Simulation summary

formula & system & method & remark & energy of the transition state less that on the clean surface, both relative to the gas [eV] \\
\hline
the reaction Rh(CH2CHCH2)3* → Rh(CH2CHCH2)2(CH2CHCH)* + H* on Rh(211) precovered with 7.3 CO per nm² & 1.78 nm² cell & optB88-vdW//rev-vdW-DF2 & the same calculation in rev-vdW-DF2 missed its lab check on clean surfaces' barriers; the barrier may be too high, as the path starts above the reactants' lowest state; it binds differently on the clean surface & 2.22 \\